Computed values

1. GaAsSe [P3m1]: r2SCAN volume per atom 26.4 Å^3/atom
2. MgW2N4 [Pnnm]: r2SCAN theoretical density 9.47 g/cc, formation energy ΔEcp relative to the most competing phases 230 meV/atom, cohesive energy 5.84 eV per atom, electronic DOS g(EF) 0.46 per eV per atom
3. B3As2P [Cmc2_1]: r2SCAN volume per atom 13.0 Å^3/atom
4. BeSi3As2 [P-4m2]: r2SCAN formation enthalpy -0.18 eV per atom
5. Rb2MgSnO4 [I-4]: r2SCAN EST(h⁺) 0.72 eV, depth of the hole polaron level 1.94 eV
6. Al2TaN4H2 [R-3m]: r2SCAN formation enthalpy -1.08 eV per atom
7. Zr6Zn7Al13 (110) [Cmmm]: r2SCAN surface energy 1.70 J/m²
8. ZnMoTeO6 [P2_12_12]: HSE06 computed Eg (direct) 4.29 eV
9. SrCa2SnTe4 [I4/mmm]: the study of doping limits (r2SCAN+rVV10, against HSE06's band edges) p-type doping limit above the VBM -0.43 eV, n-type doping limit below the CBM 0.54 eV
10. CsHg4 [I4/mmm], (103) surface: r2SCAN (remark: on (103), O next to Cs and Hg, H to Hg) r²SCAN co-adsorption energy of adjacent H2O fragments 0.62 eV
11. AlHfTaO6 [P42nm]: HSE06 computed electronic band gap 4.53 eV
12. YCo2Ga [Fm-3m]: r2SCAN volume per atom 15.4 Å^3/atom